## PuKO<sub>2</sub> (P6<sub>3</sub>/mmc, hexagonal)
r²SCAN results
Pu spin moment magnitude (with SOC): 4.23 μ_B
total m<sub>s</sub> (with SOC): 4.85 μB per formula unit

## SrCa7Mn7TiO21 (P1)
r2SCAN+U results
ρλ product along the least favorable axis: 108 ×10⁻¹⁶ Ω m²
transport spin polarisation: 100 %

## In<sub>2</sub>ZnSeS<sub>3</sub> (P1, triclinic)
r2SCAN+rVV10 results
Bader partial charge averaged over Zn sites: 0.91 e
Bader partial charge averaged over In sites: 1.28 e
Bader partial charge averaged over Se sites: -0.75 e
Bader partial charge averaged over S sites: -0.91 e

## Fe<sub>8</sub>TaSc<sub>3</sub> (P3m1, trigonal)
r²SCAN results
Sc spin moment magnitude (with SOC): 0.63 μ_B
Ta spin moment magnitude (with SOC): 0.93 μ_B
Fe spin moment magnitude (with SOC): 2.49 μ_B
total m<sub>s</sub> (with SOC): 14.28 μB per formula unit

## Pd<sub>3</sub>IrNi<sub>4</sub> (I4/mmm, tetragonal)
r²SCAN results
ε″ (interband, 0.5 eV): 137
ε″ (interband, 0.75 eV): 70
ε″ (interband, 1 eV): 49
ε″ (interband, 1.25 eV): 41
ε″ (interband, 1.5 eV): 33
ε″ (interband, 2 eV): 21

## Y8S11 (Cmcm)
r²SCAN results
calculated E<sub>gap</sub>: 0.0 eV

## TiCs<sub>6</sub>S<sub>4</sub> (P6<sub>3</sub>mc, hexagonal)
r2SCAN+rVV10 results
Bader partial charge averaged over Cs sites: 0.70 e
Bader partial charge averaged over Ti sites: 1.62 e
Bader partial charge averaged over S sites: -1.39 e

## Sc<sub>5</sub>Y<sub>3</sub>S<sub>8</sub> (R-3m, rhombohedral)
r²SCAN results
bare Drude plasma energy: 6.04 eV
ħω of the lowest plasmon: 2.92 eV
width of the transparency window above the plasmon: 0.00 eV
plasmonic FOM (−Re ε/Im ε) at 633 nm: 3.3
total solar absorptance of an opaque surface: 25 %
daylight transmission at 10 nm thickness: 78 %

## AgAu2AlTe4 (I-42m)
r2SCAN+rVV10 results
mean atoms-in-molecules (AIM) basin volume for Ag: 24.2 Å^3
mean atoms-in-molecules (AIM) basin volume for Au: 28.3 Å^3
mean atoms-in-molecules (AIM) basin volume for Al: 9.1 Å^3
mean atoms-in-molecules (AIM) basin volume for Te: 37.2 Å^3

## Sc<sub>2</sub>GeN (R-3m, rhombohedral)
r²SCAN results
DOS at the Fermi level: 0.26 per eV per atom

## RbFr<sub>2</sub>H<sub>3</sub> (I4/mmm, tetragonal)
r2SCAN+rVV10 results
volume per atom: 31 A^3/atom

## Pa<sub>3</sub>Cs<sub>4</sub>Si<sub>4</sub>O<sub>17</sub> (C2/m, monoclinic)
r²SCAN results
magnetization: 0.023 T
spin polarization of the density of states at the Fermi level: 100 %